- Mn-substituted (112)[11̄0] STGB (Si site) of C11b MoSi₂, with 1.22 solute atoms per square nanometre: LDA + Landauer transport (remark: the same calculation in r2SCAN missed its lab check on pure metals' clean boundaries; the functionals differ widely on the added resistance; what a magnetic solute adds depends strongly on the functional; the functionals differ on the solute's moment; may not be converged; sensitive to the cell, as the crystal has few channels) specific resistance of one spin channel alone (spin up) 101 fΩ m², specific resistance of one spin channel alone (spin down) 19.5 fΩ m²
- gas-phase reaction Ga(NEtMe)3 + HF → GaF(NEtMe)2 + HNEtMe: transition-state theory on ωB97M-V//PBE0-D3(BJ) (remark: not checked against measurements; the reactants first form a complex; the barrier from the reactants' complex may be much higher; at the collision or kT/h limit) log10 of the rate per molecule in s⁻¹ under 100 Pa of the co-reactant (200 °C) 6.9
- polar orthorhombic (Pca21) Hf₀.₅Zr₀.₅O₂ with Al on 3.12% of the cation sites and Ta on 3.12% of the cation sites, stress-free, one Hf₁₅Zr₁₅AlTaO₆₄ SQS, monodomain, 1 = long axis, 3 = polarization direction with fluorite as the nonpolar reference: r2SCAN+rVV10 clamped-ion piezoelectric constant e33 0.62 C/m², internal-strain part of the piezoelectric constant e33 -2.23 C/m², clamped-ion elastic constant C33 444 GPa
- the gas-phase reaction Te(iBu)2 → Te(iBu) + iBu: PBE0-D3(BJ) bond dissociation enthalpy at 298 K 214.8 kJ/mol, reaction entropy at 298 K and 1 bar 196 J/(mol K)
- AlMe2Cl adsorbed on Ge(100)-(2×1), with one SH and one H on each dimer, and every SH on the same side of the row, molecular adsorption, coverage 0.78 nm⁻²: r2SCAN+rVV10 shortest bond from adsorbate Al to surface S 2.46 Å, shortest hydrogen bond (S-H···Cl, from the surface's H to the acceptor) 2.35 Å, largest change in Al-Cl bond length on adsorption 0.078 Å, largest change in Al-C bond length on adsorption 0.024 Å
- vacuum-separated ZrO₂ (010) slab containing 6 cation layers and constructed from the monoclinic structure (space group P21/c), 27 Å² surface cell, 2 H₂O added to each of the top and bottom faces: r2SCAN+rVV10 (remark: not checked against measurements) energy relative to the bulk monoclinic (P21/c) phase and free H2O at 0 K -39.3 meV per cation
- EtCOOH adsorbed on Si(100)-(2×1), with one H on each dimer atom, coverage 0.85 per nm², reacted: 1 of its O on 1 Si, 1 of its C on 1 Si, inserted into a surface bond, and in the surface 1 Si-Si bond opened: ωB97M-V//r2SCAN+rVV10 (remark: not checked against measurements; other products may be lower) reactive adsorption energy from the gas (negative if exothermic) -0.84 eV
- HCOOH* dissociation to CHOH* + O* on O/Mo(110) with an initial coverage of 10.7 O atoms/nm², surface cell area 1.12 nm²: harmonic transition-state theory on r2SCAN+rVV10//rev-vdW-DF2 (remark: the same calculation in rev-vdW-DF2 missed its lab check on clean surfaces' barriers; the layer has a lower arrangement that the search missed; the barrier may be far too high, as the path may not begin at the reactant's lowest pose; counts from the reactant's rearranged layer; the top may be too high, as its layer is in a higher form than the reactant's) log10 of the backward rate constant in s⁻¹ (300 °C, per site at unit coverages) -8.2
- reaction of Ir(CH₂CHCH₂)₃ vapor with 9 equiv of O₂ gas yielding solid iridium, 9 equiv of CO₂ gas and 15/2 equiv of H₂ gas: rev-vdW-DF2 (remark: this method missed its lab check, putting depositions too far uphill) electronic reaction energy -36.57 eV, reaction free energy with each gas at 1 bar (200 °C) -41.08 eV, reaction free energy with each gas at 1 bar (300 °C) -41.80 eV, reaction free energy with each gas at 1 bar (400 °C) -42.55 eV
- gaseous Mo(O2CH)3⁻, quintet, anion of: tris(formato)molybdenum: ωB97X-D3(BJ) zero-point energy 1.900 eV
- Ni₂Al₃ (No. 164), Ni excess of 0.2 at.%: PBEsol + transition-state theory with r2SCAN vibrations (remark: the same calculation in r2SCAN missed its lab check on diffusion in compounds; leaves out a mechanism that could be faster; a lower path may exist) Arrhenius activation energy at 300 °C of the net-transport (not tracer) diffusivity of Ni (in the basal plane) 2.50 eV, log10 of the net-transport (not tracer) diffusivity of Ni in cm²/s at 100 °C (in the basal plane) -36.5, log10 of the net-transport (not tracer) diffusivity of Ni in cm²/s at 300 °C (in the basal plane) -24.8, log10 of the net-transport (not tracer) diffusivity of Ni in cm²/s at 400 °C (in the basal plane) -21.5
- surface-fluorinated wurtzite ZnO(101̄0), θ(F) = 11.9 nm⁻², reaction Zn* + F* + CF3COOH(g) → Zn(CF3COO)* + HF(g) at a top Zn atom (originally bonded to 4 F and 1 O), 1.34 nm² surface cell: ωB97M-V//r2SCAN+rVV10 (remark: not checked against measurements; the surface is metastable, as it has a lower form) reaction energy of the ligand's uptake -0.30 eV